Calculations on the reaction O-H* + AlMe2(OiPr) → O-AlMe(OiPr)* + CH4 (AlMe2(OiPr) = isopropoxodimethylaluminium) on a-SiO2 with an OH site density of 4.1 sites/nm² (1.45 nm² cell) with r²SCAN+rVV10 (remark: this method missed its lab check on barriers; one patch of a glass that a learned potential made; the slab has a lower form) yield a transition-state energy (relative to the separated reactants) of -1.22 eV.